Simulation summary

| Crystal | Space group | System | Functional | Result |
|---|---|---|---|---|
| Cu6Hf2TaAs6 | P-31m, trigonal | (11-20) plane strained biaxially by -1.5% | r²SCAN | strain normal to the (11-20) plane 1.569 % |
| Cs2MgGeS4 | I-42m | - | PET-MAD-S 1.6 (machine-learned potential) | shear modulus (Hill average) 13.51 GPa; Young's modulus (Hill average) 34.57 GPa; elastic constant C11 46.63 GPa; elastic constant C12 10.20 GPa; elastic constant C13 6.84 GPa; elastic constant C33 107.4 GPa |
| LiZrPtIn | P4/nmm | - | MACE-MPA-0 (machine-learned potential) | volume 18.5 Å³ per atom |
| TiNi5 | F-43m, cubic | - | SevenNet-l3i5 (machine-learned potential) | volume 11.7 Å³ per atom |